First-principles data

| Crystal | Space group | System | experimental value | Functional | Remark | Result |
|---|---|---|---|---|---|---|
| Bi3AuNi | P6_3mc | - | - | r2SCAN+rVV10 | - | ΔH_f 0.06 eV/atom |
| Ti5KO8 | Cm | - | - | r2SCAN meta-GGA | - | atomic volume 12.2 Å³ per atom |
| half-Heusler zirconium nickel tin | - | - | - | r2SCAN meta-GGA | - | bulk modulus B_0 132 GPa |
| PbCaGeO4 | Pnma | - | - | r2SCAN+rVV10 | - | magnetic moment 0.00 μB per atom |
| Cd2HgSe3 | Cc | - | - | r2SCAN+rVV10 | - | elastic shear modulus 14 GPa; E 38 GPa |
| Os2AgS2Cl | I4/mmm | - | - | r2SCAN meta-GGA | - | atomic volume 20.0 Å³ per atom |
| V2O3 (vanadium(III) oxide) | C2/c | - | V2O3 (R-3c): bulk modulus 173.5 GPa | r2SCAN+U | - | bulk modulus B_0 216 GPa |
| InY3S(203) surface | Pnma | - | - | r2SCAN+rVV10 | - | work function φ 3.30 eV |
| InBi6GdGe4Te15 | P3 | - | - | HSE06 hybrid DFT | - | calculated band gap 0.71 eV |
| TiGa2Sr2Ba2TeO12 | R-3m | - | - | DD-r2SCANH with spin-orbit coupling | - | calculated band gap 3.53 eV |
| MnGaP2O8 | P-1 | ion: H, by: interstitial, directions: 1 | - | r2SCAN+U (on a learned potential's structures, which DFT didn't relax again where its forces were small, with any size correction from that potential's own relaxations) | - | interstitial H migration barrier along the lowest-energy path 0.22 eV |
| Hf23PaScSi7O64 | P1 | - | - | r2SCAN meta-GGA | - | density 9.04 g/cm³; energy relative to the most stable decomposition products 69 meV atom⁻¹ |
| Bi2Sr4O | I4mm | - | - | r2SCAN+rVV10 | - | bulk modulus B_0 39 GPa |
| Al2Fe3Si3 | P-4n2 | - | - | r2SCAN meta-GGA | - | magnetic moment 0.00 μB per atom |
| LiZn5Ti12O30 | Cm | (20-3) surface | - | r2SCAN meta-GGA | may be polar | surface energy σ 0.91 J/m^2 |
| In2Ba3N4 | C2/c | Ag_i | - | r2SCAN meta-GGA | - | change in total magnetization of the cell upon insertion of one Ag atom 0.00 μ_B |